First-principles data

Within DFT-PBEsol, a neutral Ca vacancy (V_Ca) in Zn2Ag2Ca (I4/mmm) (25 atoms/cell) is found to have a density of electronic states g(E) within roughly 0.4 eV on either side of the Fermi level of 0.430 states/eV per atom.

Within DFT-r2SCAN, a neutral Mg-on-In antisite in Mg2In3GaO8 (R-3m) (56-atom cell, from the pure elements) is found to have a defect formation enthalpy ΔHf of -0.11 eV.

Within HISS+SOC, a (11-20)-oriented film of Al3GaP3As (≈10-Å-thick layer, indices in the ordered crystal's lattice basis) is found to have a calculated direct band gap of 2.743 eV.

Neutral interstitial La (La_i) in La8Ge5Sb (I-4) (supercell size: 28 atoms, reference: pure elements) was studied in PET-OMAD-S (machine-learned potential), where its defect formation enthalpy ΔHf equals 0.87 eV.

Within HISS, a (010) slab of AgAu4Pt (Cmc21) (14.8-Å-thick slab) (remark: doubtful: it includes the strain energy of another functional's geometry) is found to have a surface energy per unit area of 1.03 J/m^2.

Within WC, a (110) slab of Pt8Ta (I4/mmm) (11.8-Å-thick slab) (remark: doubtful: it includes the strain energy of another functional's geometry) is found to have a surface energy per unit area of 2.21 J/m^2.

Within DFT-r2SCAN, a Cl-for-F substitution (Cl_F) in MnSrF6 (R-3m) (1 out of 24) is found to have a substitutional energy of 2.85 eV.

Within MACE-MPA-0 (machine-learned potential), HfTiCrN3 (P3m1) (remark: not the ground state) is found to have a lowest zone-centre optic mode frequency (negative when imaginary) of 96.09 1/cm.